Calculated properties

Task: estimate the r²SCAN result for an In atom (bonded to 5 O; 2.56 Å from the defect) at interstitial H (charge +1; as a hydroxyl; nearest metals Ga at 2.6 Å, In at 2.6 Å, Zn at 2.6 Å, Zn at 2.9 Å and Ga at 3.2 Å) in a-InGaZnO4 (remark: such values missed their lab check, which had only other elements; a learned potential made the glass; includes a lasting rearrangement of the glass).
Answer: C_Q (e²qQ/h) of ¹¹⁵In 193 MHz and asymmetry parameter of the nuclear quadrupole interaction 0.54